ZrCo3Ge3 in Pnma by r2SCAN → net magnetization 0.0 Bohr magnetons per atom
LaRuF7 in P21/c by r2SCAN+rVV10 → calculated minimum direct band gap 0.73 eV
Si3O5NH in Cm by derived from the RPA on the volume (on r2SCAN's orbitals) → density calculated in the random-phase approximation 1.81 g/cm^3
CuSbSe2 in Pm by r2SCAN+rVV10 → net magnetization 0.0 Bohr magnetons per atom
GeRu2O6 in P-421m by r2SCAN → mean atomic volume 10 Å^3/atom
BaIrO4 in P-1 by r2SCAN → incompressibility 66 GPa
NiAs-type MnSe in P63/mmc by HSE06 → net magnetization 0.0 Bohr magnetons per atom
KMnP in P63/mmc by r2SCAN → volumetric mass density 2.68 g/cm^3, formation energy ΔE_cp relative to the most competing phases 220 meV/atom, crystal binding energy relative to isolated atoms 2.97 eV atom⁻¹